[r2SCAN] rhombohedral BCsF2O3Zn2 (R32): energy separation ΔE to the next valence band = 0.54 eV
[r²SCAN+rVV10] trigonal As2Ca2Ra (P-3m1): energy separation ΔE to the next valence band = 0.00 eV
[r2SCAN] orthorhombic CaS3Zr (Pnma): energy separation ΔE to the next valence band = 0.00 eV
[r2SCAN] trigonal AtNaO6Pt (P312): energy separation ΔE to the next valence band = 0.03 eV
[r²SCAN+rVV10] monoclinic Cl4InK2Rb (P2/m): energy separation ΔE to the next valence band = 1.63 eV
[r²SCAN+rVV10] hexagonal As4AtKO6 (P6/mmm): energy separation ΔE to the next valence band = 1.38 eV
[r²SCAN+rVV10] monoclinic C15H9NO3 (P21): energy separation ΔE to the next valence band = 0.00 eV
[r2SCAN] spinel MgRh2O4 (Fd-3m): energy separation ΔE to the next valence band = 0.00 eV
[r2SCAN] tetragonal Ac4LaN5 (I4): energy separation ΔE to the next valence band = 0.43 eV
[r²SCAN+rVV10] trigonal Cl6GaLiZr (P-31c): energy separation ΔE to the next valence band = 0.51 eV
[r2SCAN] monoclinic Cl2ErO3RbSe (P21/c): energy separation ΔE to the next valence band = 0.00 eV
[r²SCAN+rVV10] rhombohedral CrF6 (R-3): energy separation ΔE to the next valence band = 0.01 eV
[r2SCAN] kesterite BeCu2Se4Sn: energy separation ΔE to the next valence band = 0.00 eV
[r²SCAN+rVV10] Ca2SnS4 (Cmmm): energy separation ΔE to the next valence band = 0.13 eV
[r2SCAN] monoclinic Ru2S3Se (P21): energy separation ΔE to the next valence band = 0.00 eV
[r²SCAN+rVV10] rhombohedral Br2GeLu2 (R-3m): energy separation ΔE to the next valence band = 0.00 eV
[r2SCAN] trigonal Cs3O14V5 (P31m): energy separation ΔE to the next valence band = 0.01 eV
[r²SCAN+rVV10] monoclinic Cl5KLiSc (C2/c): energy separation ΔE to the next valence band = 0.01 eV
[r²SCAN+rVV10] C17H16O2S (P-1): energy separation ΔE to the next valence band = 0.23 eV
[r2SCAN] LaAgGe2S6 (C2/c): energy separation ΔE to the next valence band = 0.18 eV
[r2SCAN] monoclinic Ca2CeHfN4 (P2/m): energy separation ΔE to the next valence band = 0.26 eV
[r²SCAN+rVV10] C9H17CoN6 (P-1): energy separation ΔE to the next valence band = 0.00 eV
[r²SCAN+rVV10] CsSrDyCl6 (P312): energy separation ΔE to the next valence band = 0.00 eV
[r²SCAN+rVV10] monoclinic As2Fr2In2O (C2/m): energy separation ΔE to the next valence band = 0.00 eV
[r2SCAN] CaHfS3 (Pnma): energy separation ΔE to the next valence band = 0.05 eV
[r²SCAN+rVV10] triclinic C12H11BrO4 (P-1): energy separation ΔE to the next valence band = 0.00 eV
[r2SCAN] orthorhombic AlLiNa2P2 (Cmce): energy separation ΔE to the next valence band = 0.00 eV
[r2SCAN] monoclinic AuS3SrY (P21/m): energy separation ΔE to the next valence band = 0.76 eV
[r2SCAN] YAgS2 (Pnma): energy separation ΔE to the next valence band = 0.09 eV
[r2SCAN] Li2ErYSe4 (P2/m): energy separation ΔE to the next valence band = 0.03 eV
[r²SCAN+rVV10] monoclinic BiDyNa2Se4 (P2/m): energy separation ΔE to the next valence band = 0.74 eV
[r2SCAN] rhombohedral Cu2O24P6TeTi3 (R3): energy separation ΔE to the next valence band = 0.00 eV